Calculated properties

Compound & Space group & Case & Method & Result \\
\hline
CaLaGa$_3$S$_7$ & P2$_1$, monoclinic & - & r2SCAN with HSE06 band edges & p type limit above valence band 1.44 eV; n type limit below conduction band 0.98 eV \\
LiI & - & Schottky pair, rock-salt & r²SCAN & formation energy (far apart and fully charged) 0.98 eV \\
Ca$_2$BiO$_2$(AsO$_4$) & Cmc2$_1$, orthorhombic & (130)-oriented surface, CaO termination above O, from the bulk band edges & HSE & ionization energy 6.1 eV \\
Cu2Cd0.375Zn0.625GeS4 & Pmn21 & random alloy & r²SCAN & mean nearest neighbour distances (Cd–S) 2.53 Å; mean nearest neighbour distances (Zn–S) 2.36 Å \\
h-BN & - & B-site Ca & DD-RSH-CAM & zero phonon line (electron capture at charge 0) 3.73 eV; relaxation energy (electron capture at charge 0) 0.80 eV; emission peak if radiative (electron capture at charge 0) 2.93 eV; emission width at 300 K (electron capture at charge 0) 0.75 eV \\
Al$_7$BN$_8$ & Cm, monoclinic & Al-site Zr, site 4b at 0.34 0.24 0.17 & r2SCAN with HSE06 band edges & transition level above valence band (+1/0) 3.77 eV; transition level below conduction band (+1/0) 1.32 eV; transition level above valence band (0/-1) 4.30 eV; transition level below conduction band (0/-1) 0.79 eV \\
Sn$_2$TeSe$_6$ & C2/m, monoclinic & vacancy on the Te sublattice, in the growth that favours it most & r2SCAN+rVV10 with HSE06 band edges & formation energy with Fermi level at valence band top (charge +2) 1.54 eV; formation energy with Fermi level at valence band top (charge +1) 1.52 eV; formation energy with Fermi level at valence band top (charge 0) 1.44 eV; formation energy with Fermi level at valence band top (charge -2) 2.78 eV; formation energy with Fermi level at valence band top (charge -3) 4.00 eV \\
α-Bi$_2$O$_3$ & - & Bi interstitial & r2SCAN with HSE06 band edges & zero phonon line (hole capture at charge +2) 1.92 eV; relaxation energy (hole capture at charge +2) 0.72 eV; emission peak if radiative (hole capture at charge +2) 1.21 eV; emission width at 300 K (hole capture at charge +2) 0.48 eV \\
GeAs$_4$Se$_7$(10$\bar{1}$2) surface & P$\bar{3}$m1, trigonal & half a plane of GeSe termination above AsSe & r2SCAN+rVV10 & filled surface states above valence top 0.13 eV; tensile surface stress averaged over directions -0.3 N/m \\
ordered Hf$_{0.875}$Zr$_{0.125}$O$_2$ & P$\bar{1}$, triclinic & Zr-site Nb & r2SCAN with HSE06 band edges & unpaired electrons (charge +1) 0.00; unpaired electrons (charge 0) 1; unpaired electrons (charge -1) 2 \\
Sr$_6$SeS$_5$ & C2/m, monoclinic & Sr-site Fe, site 8j at 0.25 0.33 0.75 & r2SCAN+rVV10 with HSE06 band edges & unpaired electrons (charge +1) 5; unpaired electrons (charge 0) 4; unpaired electrons (charge -1) 3 \\
Y$_2$Cu$_2$O$_5$(010) surface & Pnma, orthorhombic & Y termination above 2 O & r²SCAN & outer atoms move out from slab middle (Y) -0.71 Å \\